Computed values

Compound & Symmetry & System & Theory & V/N [Å³/atom] \\
\hline
Sc3RuIr2P3 & Amm2 & +1% biaxial strain in the (010) plane & PET-OMAD-S (machine-learned potential) & 14.9 \\